According to r²SCAN+U, the (01-12) surface of BeNiAl4O8 (space group R-3m) has a surface energy of 2.14 J/m2.
According to PBEsol, the (10-11) surface of hexagonal calcium yttrium germanide (Ca₂Y₃Ge₃) (space group P6₃/mcm) (remark: perhaps lowered by a distortion) has a surface energy of 1.08 J/m2.
According to r2SCAN, the (103) surface of MnNi3Al4 (space group P4/mmm) has a surface energy of 1.86 J/m2.
At the r2SCAN level, a rhombohedral SrZr₄C₃N₂(0001) slab (space group R-3m) shows a surface energy of 1.52 J/m2.
At the r2SCAN level, a rhombohedral intermetallic CaAl₃(11-26) slab (space group R-3m) shows a surface energy of 0.88 J/m2.
At the r2SCAN level, the (211) surface of cubic gadolinium zirconate (Gd₂Zr₂O₇) (space group Fd-3m) shows a surface energy of 1.56 J/m2.
At the PBEsol level, a rhombohedral Hf₈Ti₈C₇N₈(10-14) slab (space group R-3m) shows a surface energy of 1.73 J/m2.
At the r2SCAN level, a tetragonal intermetallic Ti₂RuBe(103) slab (space group P4/mmm) shows a surface energy of 2.60 J/m2.
At the r²SCAN+U level, the (011) surface of orthorhombic WO2 (space group Pnma) shows a surface energy of 1.71 J/m2.
At the r2SCAN level, a rhombohedral HfZrAl₂C₂N₂(01-12) slab (space group R-3m) shows a surface energy of 1.53 J/m2.
At the r²SCAN+rVV10 level, a tetragonal Sr₅Ir₄As₄Br₂F₄(001) slab (space group P4/nmm) shows a surface energy of 0.20 J/m2.
According to r2SCAN, the (11-21) surface of NiAg4Sn4 (space group P-6m2) (no spin) has a surface energy of 0.72 J/m2.
At the r2SCAN level, the (221) surface of cubic platinum gallium germanide (Pt₄Ga₃Ge₅) (space group P-43m) shows a surface energy of 0.96 J/m2.
According to r2SCAN, the (100) surface of tetragonal copper manganese selenide (CuMnSe₂) (space group I-42d) has a surface energy of 0.49 J/m2.
At the r2SCAN level, a hexagonal intermetallic Y₃Zr₂Sn₃(10-10) slab (space group P6₃/mcm) shows a surface energy of 1.32 J/m2.
According to r2SCAN, the (40-1) surface of triclinic Na₁₂Nb₄O₁₅(O₂) (space group P1) (remark: may be polar) has a surface energy of 0.80 J/m2.